| Formula | Space group | Case | Method | Remark | Result |
|---|---|---|---|---|---|
| L10 titanium aluminide | - | -1% [001] uniaxial strain | SCAN+rVV10 | - | average volume per atom 15.9 Å^3/atom |
| Hf₅TiRh₄ | P4/mmm, No. 123 | - | r2SCAN-L | doubtful: it includes the strain energy of another functional's geometry | formation energy -0.68 eV atom⁻¹ |